Calculated properties

## HgSnF<sub>6</sub> in R-3, no. 148
r2SCAN meta-GGA results
highest Γ-point phonon frequency without LO–TO splitting: 589 cm^-1
Raman efficiency of the most intense line between 120 and 400 cm⁻¹: 44.3 10⁻⁹ per cm and steradian
total Raman efficiency S<sub>tot</sub> in the 120–400 cm⁻¹ window without LO lines: 108.1 10⁻⁹ per cm and steradian
area of the most intense Raman band in the 120–400 cm⁻¹ range as a percentage of the full-spectrum area: 23 %

## LiSrBi2Br in Cmcm
r2SCAN+rVV10 results
hyperbolic window width ΔE: 2.93 eV
chroma: 11
CIELAB lightness: 84
a*: -2
CIE 1976 colour parameter b*: 11
plasma energy (minimum over polarisation directions): 0.39 eV

## SnS in Cmc2<sub>1</sub>, no. 36
HSE06 hybrid DFT results
calculated direct band gap: 0.49 eV
lab value: SnS (orthorhombic, Pnma): smallest direct gap 1.3 eV

## CsIO3 in R3m
r2SCAN meta-GGA results
magnetization M: 0.0 μB per atom